1. CH$_3$CCHCCH$_2$ on the Al/Cu-terminated η2-CuAl(001) surface, with a the longest and b the shortest cell axis: r2SCAN+rVV10//rev-vdW-DF2 (remark: the same calculation in rev-vdW-DF2 missed its lab check) formation energy (against CH4(g) and H2(g)) 5.66 eV